With r²SCAN+D3(BJ), we obtain for Bi₃SbS₂TeSe₃ [No. 8] a calculated band gap of 0.53 eV.
Calculations on Rb₅Cs₃O₄ [No. 8] with rVV10 yield a calculated band gap of 0.24 eV.
Calculations on MoSi2-type FeAl2 [I4/mmm] with DFT-PBE (remark: doubtful: so small a gap may close between the k-points) yield a calculated band gap of 0.06 eV.
With DFT (LDA), we obtain for wurtzite InN a calculated band gap of 0.00 eV. Experimentally, it has a band gap of 0.7 eV (300 K, direct).
With HSE06@PBE, we obtain for BiSbS3 [Cm] a calculated band gap of 1.18 eV.
With SCAN, we obtain for B3 AlSb a calculated band gap of 1.42 eV. When it is measured, the band gap is 1.58 eV (zincblende, 300 K).
With DFT (LDA), we obtain for the (11-20) surface of MgZnSe2 [R3m] (4.1 Å film) a calculated band gap of 2.66 eV.
With HSE06+D3(BJ), we obtain for SnTiO4 [Pmmm] a calculated band gap of 3.41 eV.
Calculations on a (010)-oriented GaCoNa₂O₄ surface [No. 12] (d_slab = 7.3 Å) with DFT-HSE06 (remark: doubtful: the step to a band edge, which was taken from another method's bands, may not hold here) yield a calculated band gap of 2.60 eV.
Calculations on B1 YN with DFT-PBEsol (remark: doubtful: the gap is so narrow that the bands may be crossed or inverted) yield a calculated band gap of 0.08 eV. In the lab, it shows a band gap of 1.5 eV.
Calculations on the (001) surface of rock-salt HfC [Fm-3m] (11.5 Å film) with vdW-DF2 yield a calculated band gap of 0.00 eV.
Calculations on cubic InP [No. 216] with PBE0 yield a calculated band gap of 1.86 eV. Experimentally, it has a band gap of 1.35 eV (sphalerite, at Γ).
With DFT-HSE06, we obtain for α-SnS a calculated band gap of 1.42 eV. When SnS (Pnma) is measured, the band gap is 1.1 eV.
With HSE06@PBE, we obtain for the (10-10) surface of wurtzite ZnSe [P63mc] (3.5 Å film) a calculated band gap of 3.19 eV. In the lab, bulk ZnSe (wurtzite, P63mc) shows a band gap of 2.83 eV.
Calculations on Al₃AsP₂O₁₂ [No. 5] with HSEsol yield a calculated band gap of 6.37 eV.
With HSEsol, we obtain for GaScO₃ [No. 155] a calculated band gap of 5.62 eV.
With DFT-r2SCAN, we obtain for a (001)-oriented CdO surface [No. 136] (d_slab = 3.6 Å) a calculated band gap of 1.59 eV. Experimentally, bulk CdO (Fm-3m) has an optical gap of 2.1 eV (mostly optical values, may exceed electronic gap).
Calculations on Al₂In₂SiO₈ [No. 12] with DFT-PBE yield a calculated band gap of 1.67 eV.
Calculations on Ni₃Cs₂Se₄ [No. 69] with DFT-HSE06 yield a calculated band gap of 2.02 eV.
With DFT-PBE, we obtain for a (11-20)-oriented ZnCdSeTe surface [No. 160] (d_slab = 6.6 Å) a calculated band gap of 1.51 eV.
Calculations on the (10-10) surface of hcp Pd [P63/mmc] (14.1 Å film) with revPBE yield a calculated band gap of 0.00 eV. Experiment gives bulk Pd (phase not stated) a band gap of 0 eV (a metal, no gap).
With HSE06@PBE, we obtain for a (11-20)-oriented Zn₂STe surface [No. 160] (d_slab = 6.1 Å) a calculated band gap of 2.58 eV. In experiments on bulk ZnS0.5Te0.5 (alloy), the band gap is 2.36 eV.
Calculations on the (110) surface of B2 MgAu [Pm-3m] (9.2 Å film) with DFT-PBE yield a calculated band gap of 0.00 eV.
Calculations on Sc₂Ge₂Se₅ [No. 164] with DFT-HSE06 yield a calculated band gap of 1.27 eV.